Within r²SCAN+rVV10 shifted to the HSE06 gap, Tl3RbCl4 [Cmmm] is found to have a refractive index n (λ → ∞) of 1.95, a high-frequency dielectric constant of 3.79, an index of refraction n for 589 nm light of 2.01, a long-wavelength Δn of 0.002, a Δn(589 nm) of 0.002 and an Abbe number V_d of 18.
PaY2Rb2Se6 [C2/m] was studied in r²SCAN+rVV10 shifted to the HSE06 gap, where its refractive index n (λ → ∞) equals 2.16, its high-frequency dielectric constant equals 4.67, its index of refraction n for 589 nm light equals 2.34, its long-wavelength Δn equals 0.157, its Δn(589 nm) equals 0.306 and its absorption threshold for vertical transitions at α = 1 μm⁻¹ equals 2.16 eV.